formula  space group  system  theory  remark  result
Cd4Zn2Se5Te  P3m1  Sb substituting for Se (site 2 of 5), 1 in 15  r2SCAN+rVV10  doubtful  total magnetic moment per cell 0.316 μB; maximum local spin moment 0.060 μB
hexagonal Pt8ZrSn7  P-6m2  large pair separation  HSE06  doubtful: it includes the strain energy of another functional's geometry  binding energy Eb of the defect pair (negative for attraction) 0.513 eV
LaPtAuSi2  -  (100) film, thickness ≈ 11 Å, indices referred to the ordered cell  HSE06  -  electronic density of states near the Fermi level (within about 0.2 eV) 0.374 states/eV per atom
monoclinic In5GaAs3Sb3  Cm  neutral antisite arsenic on the indium sublattice (As_In) (site 2 of 5), vs. pure elements, 36 atoms/cell  PBEsol  doubtful  E_f 1.19 eV
cubic Al12Si  Im-3  (001)-oriented surface, 7.6 Å thin film  r2SCAN+D3(BJ)  doubtful  electronic density of states near the Fermi level (within about 0.2 eV) 0.344 states/eV per atom
orthorhombic ScHfZr2  Pnma  -  PET-OMAD-S (machine-learned potential)  -  bulk modulus B 82 GPa
monoclinic Y2Cr2CSi2  C2/m  (100)-oriented surface, 8.5 Å thin film  HSE06  doubtful  WF 3.65 eV
tetragonal La2Ni3IrSn4  P-4m2  neutral vacant tin site (Va_Sn) (site 1 of 3), vs. pure elements, 30 atoms/cell  r2SCAN  -  E_f 2.39 eV